Calculated properties

With DFT-HSE06, we obtain for Ba₂PdF₆(100) surface in Cmce (top layer a half-occupied layer of Pd, then 2 F, from the bulk band edges) a CBM depth below vacuum of 4.27 eV.